{"formula": "La2NiSn4", "sg": "No. 38", "xc": "r²SCAN", "bulk elastic modulus [GPa]": 65}
{"formula": "Ti3VC2Sb2", "sg": "No. 156", "xc": "r²SCAN", "formation energy per atom [eV per atom]": -0.68}
{"formula": "MgTi3N4", "sg": "Cmmm", "xc": "r²SCAN", "surface formation energy of the most favourable termination of the easiest face at the N-rich extreme [J/m2]": 1.20, "electron work function for the energetically most favorable surface orientation and termination in the nitrogen-rich limit [eV]": 2.71}
{"formula": "stannite Cu2ZnGeTe4", "experiment": "density = 6.067 g/cm³ (stannite, 300 K, X-ray)", "xc": "r²SCAN+rVV10", "volumetric mass density [g/cc]": 6.00, "ΔE vs. competing phases [meV atom⁻¹]": 13, "cohesion energy [eV per atom]": 3.19}
{"formula": "Zr3NbSe8", "sg": "No. 166", "xc": "r²SCAN", "remark": "the magnetic order is undecided", "magnetic moment per atom [Bohr magnetons per atom]": 0.00}
{"formula": "Sr4Cu2O7", "sg": "No. 12", "xc": "r²SCAN+U", "weighted surface energy γ̄ (Wulff shape) [J/m2]": 0.74, "percentage area of the main crystallographic form in the equilibrium habit [%]": 47, "particle flatness (Wulff model)": 1.148, "elongation of the Wulff shape": 1.06, "formation energy at a particle size of 5 nm [eV per atom]": -2.082}
{"formula": "α-Hg2MoO4", "sg": "C2/c", "xc": "r²SCAN+D4", "formation energy per atom [eV per atom]": -1.40}
{"formula": "ordered Cd0.875Zn0.125Te", "sg": "No. 216", "case": "Tl_Cd", "xc": "the study of a defect (r²SCAN+rVV10, along one configuration coordinate)", "FWHM of the defect emission band at 300 K [eV]": 0.28, "defect Huang-Rhys factor S": 19.2}
{"formula": "GdBi3", "sg": "No. 194", "xc": "r²SCAN+rVV10", "volumetric mass density [g/cc]": 10.93, "ΔE vs. competing phases [meV atom⁻¹]": 138, "cohesion energy [eV per atom]": 3.39, "total DOS at the Fermi energy [per eV per atom]": 0.54}
{"formula": "ZrAgIn", "sg": "F-43m", "xc": "HSE06", "calculated VBM–CBM gap [eV]": 0.13}
{"formula": "K2ZnGeO4", "sg": "No. 29", "xc": "a calculation of effective masses (r²SCAN on HSE06's structure, without spin-orbit coupling)", "remark": "or more", "mh* along the heaviest direction [m0]": 50}
{"formula": "ScCu2", "sg": "I4/mmm", "xc": "r²SCAN", "bulk elastic modulus [GPa]": 112}
{"formula": "Hf6CoGa2", "sg": "P-62m", "case": "(21-30) surface", "xc": "r²SCAN", "specific surface energy [J/m2]": 1.97}
{"formula": "K2Pb2Te3", "sg": "Pnma", "case": "(110) surface", "xc": "r²SCAN+rVV10", "specific surface energy [J/m2]": 0.33}
{"formula": "Hf24Ge15Bi", "sg": "No. 44", "xc": "r²SCAN", "magnetic moment per atom [Bohr magnetons per atom]": 0.00}
{"formula": "MnAu3(IO3)6", "sg": "No. 2", "xc": "r²SCAN", "volumetric mass density [g/cc]": 6.25, "ΔE vs. competing phases [meV atom⁻¹]": 87, "cohesion energy [eV per atom]": 2.88}
{"formula": "Al2Se3", "sg": "Cc", "xc": "r²SCAN", "ε∞ (r2SCAN)": 5.34}
{"formula": "SrO2", "sg": "Immm", "xc": "r²SCAN", "elongation of the Wulff shape": 1.47, "particle flatness (Wulff model)": 1.092, "weighted surface energy γ̄ (Wulff shape) [J/m2]": 0.58, "formation energy at a particle size of 5 nm [eV per atom]": -2.001}
{"formula": "Ni14Pt2Si16C", "sg": "No. 1", "case": "non-spin-polarized", "xc": "r²SCAN", "volumetric mass density [g/cc]": 6.82, "cohesion energy [eV per atom]": 5.19, "total DOS at the Fermi energy [per eV per atom]": 0.285}
{"formula": "Fe4AlSi3", "sg": "No. 146", "xc": "r²SCAN", "bulk elastic modulus [GPa]": 179}
{"formula": "ScTi2N2", "sg": "No. 12", "xc": "r²SCAN", "cell volume per atom [A^3/atom]": 12.1}
{"formula": "double perovskite La2MgGeO6", "xc": "the study of doping limits (r²SCAN, against HSE06's band edges)", "n-type dopability limit below the conduction-band minimum (CBM) [eV]": 2.07, "p-type Fermi level limit above Ev [eV]": 1.25, "doping limit (lesser of n-type and p-type) [eV]": 1.25}
{"formula": "PtB", "sg": "R-3m", "case": "(0001) surface, slab: large", "xc": "r²SCAN", "E_ads of OH (r2SCAN) [eV]": -0.49}
{"formula": "Dy5Ge3C", "sg": "No. 193", "xc": "r²SCAN", "remark": "4f moments left out", "magnetic moment per atom [Bohr magnetons per atom]": 0.00}